Cd2ZnSeTe2 (space group P3m1), Cl replacing Se (next to 3 Cd and 1 Zn), 1 of 6 replaced | r2SCAN (remark: doubtful: the moment doesn't fit the electron count, so bands are partly filled on this k-mesh) | net magnetic moment of the simulation cell (spin only) 0.555 μ_B | max. atomic spin moment ms 0.024 μ_B
BaIr2Sn2, (010) film, about 12 Å thick (on the ordered crystal's own axes), with Si for the outermost Sn | r2SCAN | work function φ 3.75 eV
AgCd2AlS4 (space group I-42m), (100) surface, 11.5 Å film | LDA | E_vac − E_VBM 6.27 eV
B20 nickel monosilicide (space group P213), Mg replacing Si, 1 of 16 replaced | HSE06 | average DOS within approximately ±0.4 eV of the Fermi level 0.218 states/eV per atom
Rb2NaP (space group P63/mmc) | sX-LDA | calculated energy band gap 0.41 eV
La4Ti2N4TeS3 (space group Amm2) | HSE06 | calculated energy band gap 1.26 eV
SrMg2Ag4(100) surface (space group I4/mmm), 7.2 Å thin film | BLYP (remark: doubtful: it includes the strain energy of another functional's geometry) | specific surface energy 0.54 J/m2
TiSn3S4Se4 (space group Pm), neutral S interstitial, 24-atom supercell, elemental reference states | LDA (remark: doubtful: it includes the strain energy of another functional's geometry) | defect formation enthalpy ΔHf 0.12 eV